When CsTl2I3 (space group P-3m1, no. 164) (in the CsK2I3 lattice) is calculated with PBEsol0, the theoretical smallest direct gap is 3.907 eV. We ran LDA on Sb2Ga2PAs3 (space group Pmm2) and found that its volume is 26 Å³/atom.